First-principles data

Ge$_{3}$Br$_{2}$I$_{4}$ [P$\bar{3}$m1, no. 164], biaxially strained by +1% in the (0001) plane by DFT-LDA → calculated electronic band gap 1.02 eV